Q: What does DFT-PBE give for trigonal indium vanadium carbide InVC2 in #156 (uniaxial [0001] strain of -1%) (remark: doubtful)?
A: The density of states within about 0.2 eV of the Fermi level is 0.306 states/eV per atom.